At the r2SCAN level, FeHoC₂ (space group Amm2, orthorhombic) shows a mean Bader charge (Ho) of 1.78 e, a mean Bader charge (Fe) of 0.41 e and a mean Bader charge (C) of -1.09 e.